Simulation summary

formula	space group	case	theory	remark	result
Ni	Fm-3m	+1.5% biaxial strain in the (110) plane	ADP (force field)	-	E<sub>strained</sub> − E<sub>unstrained</sub> 5.390 meV/atom; mean in-plane stress σ<sub>∥</sub> (positive = tensile) 5.175 GPa
ordered Sr<sub>0.75</sub>Ca<sub>0.25</sub>Se	Pm-3m, no. 221	sheared by +1.12% between the [110] and [001] axes	BLYP	-	E<sub>strained</sub> − E<sub>unstrained</sub> 0.277 meV/atom; τ 0.255 GPa
VNiSi	Pnma	+2.4% uniaxial strain along [001]	MACE-MPA-0 (machine-learned potential)	-	E<sub>strained</sub> − E<sub>unstrained</sub> 4.139 meV/atom; applied uniaxial stress (σ > 0 for tension) 4.599 GPa
Sc2FeGa4Sn2	I4/mmm	+1.5% biaxial strain in the (001) plane, other dimensions held	DFT-r2SCAN	-	E<sub>strained</sub> − E<sub>unstrained</sub> 5.048 meV/atom; mean in-plane stress σ<sub>∥</sub> (positive = tensile) 2.745 GPa
Bi<sub>2</sub>CaHg<sub>2</sub>Na<sub>2</sub>	R-3m, no. 166	-2% (0001) biaxial strain	MACE-MPA-0 (machine-learned potential)	-	E<sub>strained</sub> − E<sub>unstrained</sub> 2.415 meV/atom; mean in-plane stress σ<sub>∥</sub> (positive = tensile) -0.605 GPa
BaSe2Mo2O11	Cmc21	+0.75% biaxial strain in the (010) plane	DFT-PBEsol	-	E<sub>strained</sub> − E<sub>unstrained</sub> 0.437 meV/atom; mean in-plane stress σ<sub>∥</sub> (positive = tensile) 0.766 GPa
Zr<sub>2</sub>La<sub>2</sub>O<sub>7</sub>	Fd-3m, no. 227	+2.4% (111) biaxial strain, out-of-plane dimension fixed	PET-OMat-S (machine-learned potential)	-	E<sub>strained</sub> − E<sub>unstrained</sub> 17.79 meV/atom; mean in-plane stress σ<sub>∥</sub> (positive = tensile) 7.736 GPa
Cr<sub>2</sub>FeSrO<sub>8</sub>	P-3m1, no. 164	uniaxially strained by -2% along [11-20]	PET-OMat-S (machine-learned potential)	-	E<sub>strained</sub> − E<sub>unstrained</sub> 1.401 meV/atom; applied uniaxial stress (σ > 0 for tension) -1.393 GPa
Mg<sub>2</sub>C<sub>3</sub>	Pnnm, no. 58	+2% (001) biaxial strain	DFT-PBEsol	-	E<sub>strained</sub> − E<sub>unstrained</sub> 6.114 meV/atom; mean in-plane stress σ<sub>∥</sub> (positive = tensile) 3.972 GPa
Co<sub>9</sub>WTa<sub>2</sub>	R3m, no. 160	+1.5% (10-10) biaxial strain	EAM (force field)	-	E<sub>strained</sub> − E<sub>unstrained</sub> 3.380 meV/atom; mean in-plane stress σ<sub>∥</sub> (positive = tensile) 2.888 GPa
C<sub>4</sub>Cl<sub>3</sub>CoO<sub>4</sub>Si	R3, no. 146	uniaxially strained by +1.5% along [11-20]	r2SCAN+rVV10	-	E<sub>strained</sub> − E<sub>unstrained</sub> 0.075 meV/atom; applied uniaxial stress (σ > 0 for tension) 0.088 GPa
CuSrO<sub>2</sub>	Cmcm, no. 63	sheared by +2.25% between the [001] and [100] axes	PET-OMAD-S (machine-learned potential)	-	E<sub>strained</sub> − E<sub>unstrained</sub> 0.719 meV/atom; τ 0.723 GPa
InAgSe<sub>2</sub>	P4<sub>2</sub>/m, no. 84	uniaxially strained by +1% along [100]	DFT-PBEsol	-	E<sub>strained</sub> − E<sub>unstrained</sub> 0.065 meV/atom; applied uniaxial stress (σ > 0 for tension) 0.083 GPa
PdNiPt<sub>5</sub>Si<sub>2</sub>	I-4m2, no. 119	+0.5% (001) biaxial strain	PET-MAD-S 1.6 (machine-learned potential)	-	E<sub>strained</sub> − E<sub>unstrained</sub> 0.685 meV/atom; mean in-plane stress σ<sub>∥</sub> (positive = tensile) 1.322 GPa
AgPt	R-3m, no. 166	-0.5% (0001) biaxial strain	EAM (force field)	-	E<sub>strained</sub> − E<sub>unstrained</sub> 0.765 meV/atom; mean in-plane stress σ<sub>∥</sub> (positive = tensile) -1.583 GPa
SnZrSe<sub>2</sub>S<sub>2</sub>	P-4, no. 81	+2.4% (110) biaxial strain, out-of-plane dimension fixed	vdW-DF-C09	doubtful: it relaxed to a cell whose proportions differ from the given one's by over 8%	E<sub>strained</sub> − E<sub>unstrained</sub> 5.598 meV/atom; mean in-plane stress σ<sub>∥</sub> (positive = tensile) 1.270 GPa
COTe	R3m, no. 160	+2% uniaxial deformation along [11-20], cell otherwise fixed	r2SCAN+D3(BJ)	-	E<sub>strained</sub> − E<sub>unstrained</sub> 0.307 meV/atom; applied uniaxial stress (σ > 0 for tension) 0.174 GPa
Ni<sub>5</sub>PdPtCo	P4/mmm, no. 123	uniaxially strained by +1% along [110]	SevenNet-l3i5 (machine-learned potential)	-	E<sub>strained</sub> − E<sub>unstrained</sub> 0.550 meV/atom; applied uniaxial stress (σ > 0 for tension) 1.433 GPa
face-centered cubic Au	-	uniaxially strained by +2.4% along [110]	EAM (force field)	-	E<sub>strained</sub> − E<sub>unstrained</sub> 1.993 meV/atom; applied uniaxial stress (σ > 0 for tension) 1.468 GPa
CeRu2CP	Cmcm	+2.25% biaxial strain in the (001) plane	DFT-PBEsol	-	E<sub>strained</sub> − E<sub>unstrained</sub> 15.43 meV/atom; mean in-plane stress σ<sub>∥</sub> (positive = tensile) 7.388 GPa
θ-Al2Cu	I4/mcm	-2.25% uniaxial strain along [100]	EAM (force field)	-	E<sub>strained</sub> − E<sub>unstrained</sub> 3.638 meV/atom; applied uniaxial stress (σ > 0 for tension) -3.411 GPa
Sn<sub>2</sub>CoCu<sub>4</sub>Ag	Pmm2, no. 25	+1% (010) biaxial strain	SevenNet-l3i5 (machine-learned potential)	-	E<sub>strained</sub> − E<sub>unstrained</sub> 1.163 meV/atom; mean in-plane stress σ<sub>∥</sub> (positive = tensile) 1.266 GPa
CSi5	R32	-1% biaxial strain in the (0001) plane	DFT-r2SCAN	-	E<sub>strained</sub> − E<sub>unstrained</sub> 3.294 meV/atom; mean in-plane stress σ<sub>∥</sub> (positive = tensile) -3.240 GPa
CdI<sub>3</sub>	C2, no. 5	+1.6% (100) biaxial strain	PET-MAD-S 1.6 (machine-learned potential)	-	E<sub>strained</sub> − E<sub>unstrained</sub> 0.919 meV/atom; mean in-plane stress σ<sub>∥</sub> (positive = tensile) 0.197 GPa
Y<sub>6</sub>N<sub>5</sub>F	C2/m, no. 12	-1% (001) biaxial strain	PET-MAD-S 1.6 (machine-learned potential)	-	E<sub>strained</sub> − E<sub>unstrained</sub> 2.729 meV/atom; mean in-plane stress σ<sub>∥</sub> (positive = tensile) -3.109 GPa
chalcopyrite GaAgTe<sub>2</sub>	-	uniaxially strained by -1% along [110]	CHGNet 0.3.0 (machine-learned potential)	doubtful: it relaxed to a cell whose proportions differ from the given one's by over 8%	E<sub>strained</sub> − E<sub>unstrained</sub> 0.034 meV/atom; applied uniaxial stress (σ > 0 for tension) -0.038 GPa
InAg<sub>2</sub>RhLa<sub>4</sub>	R-3m, no. 166	+1% (0001) biaxial strain	PET-OMAD-S (machine-learned potential)	-	E<sub>strained</sub> − E<sub>unstrained</sub> 1.662 meV/atom; mean in-plane stress σ<sub>∥</sub> (positive = tensile) 1.004 GPa
B19 PtTi	-	uniaxially strained by +1.5% along [010]	MACE-MPA-0 (machine-learned potential)	-	E<sub>strained</sub> − E<sub>unstrained</sub> 2.588 meV/atom; applied uniaxial stress (σ > 0 for tension) 3.412 GPa
SrSnO3	Imma	+3.6% uniaxial strain along [010], other dimensions held	rigid-ion Morse (force field)	-	E<sub>strained</sub> − E<sub>unstrained</sub> 12.74 meV/atom; applied uniaxial stress (σ > 0 for tension) 8.028 GPa
ordered PbSe<sub>0.5</sub>S<sub>0.5</sub>	P4/mmm, no. 123	+1.5% (001) biaxial strain	DFT-PBEsol	-	E<sub>strained</sub> − E<sub>unstrained</sub> 5.332 meV/atom; mean in-plane stress σ<sub>∥</sub> (positive = tensile) 2.063 GPa
bunsenite (NiO)	-	+1.6% (001) biaxial strain, out-of-plane dimension fixed	DFT-PBEsol	not the ground state; doubtful	E<sub>strained</sub> − E<sub>unstrained</sub> 5.234 meV/atom; mean in-plane stress σ<sub>∥</sub> (positive = tensile) 6.006 GPa
ordered Cu<sub>2</sub>Zn<sub>0.5</sub>Cd<sub>0.5</sub>SnS<sub>4</sub>	C2, no. 5	+1% (001) biaxial strain	DFT-PBEsol	-	E<sub>strained</sub> − E<sub>unstrained</sub> 1.427 meV/atom; mean in-plane stress σ<sub>∥</sub> (positive = tensile) 1.221 GPa